First-principles data

Compound & Space group & Theory & Result \\
\hline
Ca2 Ga3 Ir1 & R-3m, rhombohedral & r²SCAN & plasma frequency 5.01 eV; √⟨v_F²⟩ 6.81 ×10⁵ m/s; electrical resistivity times electron MFP 13.9 ×10⁻¹⁶ Ω m²; min. plasma freq. 4.93 eV; ωp,max 5.18 eV; ρλ product along the best axis 13.3 ×10⁻¹⁶ Ω m² \\
As1 P1 & C2/m, monoclinic & r2SCAN+rVV10 & plasma frequency 0.68 eV; √⟨v_F²⟩ 2.74 ×10⁵ m/s; electrical resistivity times electron MFP 311 ×10⁻¹⁶ Ω m²; min. plasma freq. 0.60 eV; ωp,max 0.77 eV; ρλ product along the best axis 240 ×10⁻¹⁶ Ω m² \\
ordered Mg0.5Zn1.5Pd & C2/c, monoclinic & r²SCAN & plasma frequency 5.71 eV; √⟨v_F²⟩ 8.18 ×10⁵ m/s; electrical resistivity times electron MFP 13.1 ×10⁻¹⁶ Ω m²; min. plasma freq. 5.08 eV; ωp,max 6.45 eV; ρλ product along the best axis 10.8 ×10⁻¹⁶ Ω m² \\
Ir1 Nb1 Ti4 & C2/m, monoclinic & r²SCAN & plasma frequency 3.11 eV; √⟨v_F²⟩ 2.37 ×10⁵ m/s; electrical resistivity times electron MFP 13.2 ×10⁻¹⁶ Ω m²; min. plasma freq. 2.72 eV; ωp,max 3.60 eV; ρλ product along the best axis 10.2 ×10⁻¹⁶ Ω m² \\
Au1 Pd4 Se1 & C2/c, monoclinic & r²SCAN & plasma frequency 3.70 eV; √⟨v_F²⟩ 3.92 ×10⁵ m/s; electrical resistivity times electron MFP 15.1 ×10⁻¹⁶ Ω m²; min. plasma freq. 3.41 eV; ωp,max 4.14 eV; ρλ product along the best axis 13.3 ×10⁻¹⁶ Ω m² \\
Fe1 La4 Zn1 & C2/c, monoclinic & r²SCAN & plasma frequency 1.87 eV; √⟨v_F²⟩ 2.05 ×10⁵ m/s; electrical resistivity times electron MFP 31.5 ×10⁻¹⁶ Ω m²; min. plasma freq. 1.82 eV; ωp,max 1.92 eV; ρλ product along the best axis 30.1 ×10⁻¹⁶ Ω m² \\
YbIr3B2 & P6/mmm & r²SCAN & plasma frequency 3.06 eV; √⟨v_F²⟩ 2.29 ×10⁵ m/s; electrical resistivity times electron MFP 20.3 ×10⁻¹⁶ Ω m²; min. plasma freq. 3.03 eV; ωp,max 3.07 eV; ρλ product along the best axis 17.1 ×10⁻¹⁶ Ω m² \\
Ga1 Pd6 Pt1 & P4/mmm, tetragonal & r²SCAN & plasma frequency 4.53 eV; √⟨v_F²⟩ 3.44 ×10⁵ m/s; electrical resistivity times electron MFP 10.1 ×10⁻¹⁶ Ω m²; min. plasma freq. 3.73 eV; ωp,max 4.88 eV; ρλ product along the best axis 9.13 ×10⁻¹⁶ Ω m² \\
hexagonal Ni2In & P6_3/mmc, hexagonal & r²SCAN & plasma frequency 4.23 eV; √⟨v_F²⟩ 4.54 ×10⁵ m/s; electrical resistivity times electron MFP 12.9 ×10⁻¹⁶ Ω m²; min. plasma freq. 3.00 eV; ωp,max 4.72 eV; ρλ product along the best axis 10.5 ×10⁻¹⁶ Ω m² \\
FeAuAl2 & P4/mmm & r²SCAN & plasma frequency 3.94 eV; √⟨v_F²⟩ 4.69 ×10⁵ m/s; electrical resistivity times electron MFP 16.3 ×10⁻¹⁶ Ω m²; min. plasma freq. 3.84 eV; ωp,max 3.99 eV; ρλ product along the best axis 15.4 ×10⁻¹⁶ Ω m² \\
Ag1 Au1 Y2 & P4/mmm, tetragonal & r²SCAN & plasma frequency 4.95 eV; √⟨v_F²⟩ 6.19 ×10⁵ m/s; electrical resistivity times electron MFP 13.1 ×10⁻¹⁶ Ω m²; min. plasma freq. 4.81 eV; ωp,max 5.23 eV; ρλ product along the best axis 11.9 ×10⁻¹⁶ Ω m² \\
As2 N1 V4 & Pbam, orthorhombic & r²SCAN & plasma frequency 2.66 eV; √⟨v_F²⟩ 2.34 ×10⁵ m/s; electrical resistivity times electron MFP 17.7 ×10⁻¹⁶ Ω m²; min. plasma freq. 2.45 eV; ωp,max 2.95 eV; ρλ product along the best axis 15.6 ×10⁻¹⁶ Ω m² \\
Co3 Pt1 & Cmmm, orthorhombic & r²SCAN & plasma frequency 6.36 eV; √⟨v_F²⟩ 5.19 ×10⁵ m/s; electrical resistivity times electron MFP 8.05 ×10⁻¹⁶ Ω m²; min. plasma freq. 5.97 eV; ωp,max 6.62 eV; ρλ product along the best axis 6.81 ×10⁻¹⁶ Ω m² \\
La1 Rh1 S1 & P-6m2, hexagonal & r²SCAN & plasma frequency 1.34 eV; √⟨v_F²⟩ 3.96 ×10⁵ m/s; electrical resistivity times electron MFP 113 ×10⁻¹⁶ Ω m²; min. plasma freq. 0.95 eV; ωp,max 1.50 eV; ρλ product along the best axis 91.5 ×10⁻¹⁶ Ω m² \\
Pt5 Rh4 Ti4 & I4/m, tetragonal & r²SCAN & plasma frequency 2.85 eV; √⟨v_F²⟩ 3.04 ×10⁵ m/s; electrical resistivity times electron MFP 19.6 ×10⁻¹⁶ Ω m²; min. plasma freq. 2.70 eV; ωp,max 3.13 eV; ρλ product along the best axis 17.5 ×10⁻¹⁶ Ω m² \\
C3 Ga3 Sc2 V4 & C2/c, monoclinic & r²SCAN & plasma frequency 1.96 eV; √⟨v_F²⟩ 1.86 ×10⁵ m/s; electrical resistivity times electron MFP 26.2 ×10⁻¹⁶ Ω m²; min. plasma freq. 1.58 eV; ωp,max 2.32 eV; ρλ product along the best axis 19.4 ×10⁻¹⁶ Ω m² \\
CsCl-type LuCd & Pm-3m & r²SCAN & plasma frequency 5.18 eV; √⟨v_F²⟩ 6.40 ×10⁵ m/s; electrical resistivity times electron MFP 12.0 ×10⁻¹⁶ Ω m² \\
Fe2Zn & Cmcm & r²SCAN & plasma frequency 5.97 eV; √⟨v_F²⟩ 6.37 ×10⁵ m/s; electrical resistivity times electron MFP 10.3 ×10⁻¹⁶ Ω m²; min. plasma freq. 5.64 eV; ωp,max 6.33 eV; ρλ product along the best axis 8.12 ×10⁻¹⁶ Ω m² \\
La1 Rh5 Sb2 & Immm, orthorhombic & r²SCAN & plasma frequency 3.52 eV; √⟨v_F²⟩ 3.62 ×10⁵ m/s; electrical resistivity times electron MFP 15.8 ×10⁻¹⁶ Ω m²; min. plasma freq. 3.14 eV; ωp,max 4.10 eV; ρλ product along the best axis 12.4 ×10⁻¹⁶ Ω m² \\
Rh2NbSn & I4/mmm & r²SCAN & plasma frequency 3.68 eV; √⟨v_F²⟩ 3.87 ×10⁵ m/s; electrical resistivity times electron MFP 16.1 ×10⁻¹⁶ Ω m²; min. plasma freq. 3.37 eV; ωp,max 3.82 eV; ρλ product along the best axis 14.6 ×10⁻¹⁶ Ω m² \\
Ga3 Rh1 Sr2 Zn4 & P-4m2, tetragonal & r²SCAN & plasma frequency 4.64 eV; √⟨v_F²⟩ 6.41 ×10⁵ m/s; electrical resistivity times electron MFP 15.3 ×10⁻¹⁶ Ω m²; min. plasma freq. 2.33 eV; ωp,max 5.44 eV; ρλ product along the best axis 11.4 ×10⁻¹⁶ Ω m² \\
Fe1 Ge2 Sc2 & C2/m, monoclinic & r²SCAN & plasma frequency 1.30 eV; √⟨v_F²⟩ 1.80 ×10⁵ m/s; electrical resistivity times electron MFP 58.1 ×10⁻¹⁶ Ω m²; min. plasma freq. 1.19 eV; ωp,max 1.42 eV; ρλ product along the best axis 53.4 ×10⁻¹⁶ Ω m² \\
Rh1 Sb3 Zr5 & P6_3/mcm, hexagonal & r²SCAN & plasma frequency 2.72 eV; √⟨v_F²⟩ 2.58 ×10⁵ m/s; electrical resistivity times electron MFP 18.7 ×10⁻¹⁶ Ω m²; min. plasma freq. 2.21 eV; ωp,max 3.52 eV; ρλ product along the best axis 12.0 ×10⁻¹⁶ Ω m² \\
Sr2Cu4SbAs3 & P-4m2 & r²SCAN & plasma frequency 4.51 eV; √⟨v_F²⟩ 7.26 ×10⁵ m/s; electrical resistivity times electron MFP 19.0 ×10⁻¹⁶ Ω m²; min. plasma freq. 1.88 eV; ωp,max 5.37 eV; ρλ product along the best axis 13.8 ×10⁻¹⁶ Ω m² \\
Ir1 Si3 Y2 & P6_3/mmc, hexagonal & r²SCAN & plasma frequency 2.67 eV; √⟨v_F²⟩ 4.70 ×10⁵ m/s; electrical resistivity times electron MFP 35.3 ×10⁻¹⁶ Ω m²; min. plasma freq. 2.57 eV; ωp,max 2.71 eV; ρλ product along the best axis 33.7 ×10⁻¹⁶ Ω m² \\
La2 Pd2 Sc1 & P4/mbm, tetragonal & r²SCAN & plasma frequency 2.73 eV; √⟨v_F²⟩ 2.49 ×10⁵ m/s; electrical resistivity times electron MFP 18.7 ×10⁻¹⁶ Ω m²; min. plasma freq. 2.44 eV; ωp,max 3.22 eV; ρλ product along the best axis 13.9 ×10⁻¹⁶ Ω m² \\
As6 Sc5 Ti1 & C2/m, monoclinic & r²SCAN & plasma frequency 3.13 eV; √⟨v_F²⟩ 5.54 ×10⁵ m/s; electrical resistivity times electron MFP 28.5 ×10⁻¹⁶ Ω m²; min. plasma freq. 3.00 eV; ωp,max 3.25 eV; ρλ product along the best axis 26.2 ×10⁻¹⁶ Ω m² \\
Ca2 Mg1 Pd3 Sn4 & P-4m2, tetragonal & r²SCAN & plasma frequency 5.15 eV; √⟨v_F²⟩ 7.17 ×10⁵ m/s; electrical resistivity times electron MFP 13.7 ×10⁻¹⁶ Ω m²; min. plasma freq. 4.47 eV; ωp,max 5.46 eV; ρλ product along the best axis 11.9 ×10⁻¹⁶ Ω m² \\
Y3Ni2AuIn3 & P-62m & r²SCAN & plasma frequency 3.68 eV; √⟨v_F²⟩ 4.55 ×10⁵ m/s; electrical resistivity times electron MFP 18.2 ×10⁻¹⁶ Ω m²; min. plasma freq. 2.68 eV; ωp,max 5.12 eV; ρλ product along the best axis 9.99 ×10⁻¹⁶ Ω m² \\
Ba2 Ga1 Pt6 Sn1 & C2/m, monoclinic & r²SCAN & plasma frequency 2.84 eV; √⟨v_F²⟩ 4.58 ×10⁵ m/s; electrical resistivity times electron MFP 31.6 ×10⁻¹⁶ Ω m²; min. plasma freq. 1.96 eV; ωp,max 3.45 eV; ρλ product along the best axis 23.9 ×10⁻¹⁶ Ω m² \\
Mg1 S4 Zr2 & P2/m, monoclinic & r²SCAN & plasma frequency 3.57 eV; √⟨v_F²⟩ 5.24 ×10⁵ m/s; electrical resistivity times electron MFP 21.4 ×10⁻¹⁶ Ω m²; min. plasma freq. 1.19 eV; ωp,max 4.73 eV; ρλ product along the best axis 12.7 ×10⁻¹⁶ Ω m² \\
Ge4 Rh1 Sr2 Zn3 & P-4m2, tetragonal & r²SCAN & plasma frequency 5.12 eV; √⟨v_F²⟩ 6.80 ×10⁵ m/s; electrical resistivity times electron MFP 13.9 ×10⁻¹⁶ Ω m²; min. plasma freq. 3.08 eV; ωp,max 5.89 eV; ρλ product along the best axis 10.9 ×10⁻¹⁶ Ω m² \\